{"compound": "RbOsO4", "space_group": "I41/amd", "method": "r2SCAN", "total magnetic moment per atom [Bohr magnetons per atom]": 0.0}
{"compound": "Li2Ti3Bi2Te2", "space_group": "P-3m1", "method": "r2SCAN", "total magnetic moment per atom [Bohr magnetons per atom]": 0.0}
{"compound": "MnAlSi", "space_group": "P4/nmm", "method": "r2SCAN", "total magnetic moment per atom [Bohr magnetons per atom]": 0.0}
{"compound": "CaLa2Fe3Ru3Si6", "space_group": "I-4m2", "method": "r2SCAN", "total magnetic moment per atom [Bohr magnetons per atom]": 0.0}
{"compound": "RaRhCuH6", "space_group": "P1", "method": "r2SCAN", "total magnetic moment per atom [Bohr magnetons per atom]": 0.0}
{"compound": "PmUSn3", "space_group": "C2/m", "method": "r2SCAN", "remark": "4f moments left out; the magnetic order is undecided", "total magnetic moment per atom [Bohr magnetons per atom]": 0.7}
{"compound": "Y3NiHfN5", "space_group": "R3m", "method": "r2SCAN", "total magnetic moment per atom [Bohr magnetons per atom]": 0.0}
{"compound": "Ba2Sb2Te5", "space_group": "P21", "method": "HSEsol", "total magnetic moment per atom [Bohr magnetons per atom]": 0.0}
{"compound": "CaZrSe3", "space_group": "Pnma", "method": "r2SCAN", "total magnetic moment per atom [Bohr magnetons per atom]": 0.0}
{"compound": "SiB2O5", "space_group": "P3121", "method": "r2SCAN+rVV10", "total magnetic moment per atom [Bohr magnetons per atom]": 0.0}
{"compound": "Mn4CoGa", "space_group": "P42/mmc", "method": "r2SCAN", "total magnetic moment per atom [Bohr magnetons per atom]": 0.0}
{"compound": "In2Ge3N4", "space_group": "P21/m", "method": "r2SCAN", "total magnetic moment per atom [Bohr magnetons per atom]": 0.0}
{"compound": "K2CoO3", "space_group": "P21/m", "method": "r2SCAN", "total magnetic moment per atom [Bohr magnetons per atom]": 0.0}
{"compound": "PaFe4Ni8", "space_group": "I4/mmm", "method": "r2SCAN", "total magnetic moment per atom [Bohr magnetons per atom]": 1.1}
{"compound": "Fe3CoAl4", "space_group": "I4/mmm", "method": "r2SCAN", "total magnetic moment per atom [Bohr magnetons per atom]": 0.1}
{"compound": "Cs3MoF8", "space_group": "I-42m", "method": "r2SCAN+U+rVV10", "remark": "the magnetic order is undecided", "total magnetic moment per atom [Bohr magnetons per atom]": 0.1}
{"compound": "ZnHfWO6", "space_group": "R3", "method": "r2SCANh", "total magnetic moment per atom [Bohr magnetons per atom]": 0.0}
{"compound": "CdTe", "space_group": "Pnnm", "method": "r2SCAN+rVV10", "total magnetic moment per atom [Bohr magnetons per atom]": 0.0}
{"compound": "Ti3CrCo4Si4", "space_group": "Pmc21", "method": "r2SCAN", "total magnetic moment per atom [Bohr magnetons per atom]": 0.0}
{"compound": "Mo2PN4", "space_group": "Fd-3m", "method": "r2SCAN+rVV10", "total magnetic moment per atom [Bohr magnetons per atom]": 0.0}
{"compound": "Y2MoN3", "space_group": "Immm", "method": "r2SCAN", "total magnetic moment per atom [Bohr magnetons per atom]": 0.0}
{"compound": "FeSbAs", "space_group": "Pmn21", "method": "r2SCAN", "total magnetic moment per atom [Bohr magnetons per atom]": 0.0}
{"compound": "TiSi2N4", "space_group": "R-3", "method": "r2SCAN", "total magnetic moment per atom [Bohr magnetons per atom]": 0.0}
{"compound": "FeSn2Ge", "space_group": "Cmcm", "method": "r2SCAN", "total magnetic moment per atom [Bohr magnetons per atom]": 0.0}